## Ba24In15SbP32 [P1]
HSEsol results
theoretical band gap with spin-orbit coupling: 1.23 eV
density: 4.82 g/cm³
energy above competing phases: 21 meV/atom

## Rb$_{2}$Sn$_{2}$O$_{3}$ [No. 166]
HSE06 results
formation energy: -1.40 eV per atom

## SiAs$_{4}$Te$_{7}$ [No. 164]
r2SCAN+rVV10 results
density: 6.15 g/cm³
energy above competing phases: 71 meV/atom
cohesive energy: 2.82 eV/atom

## CaIr$_{2}$C [No. 123]
r2SCAN results
formation energy: -0.23 eV per atom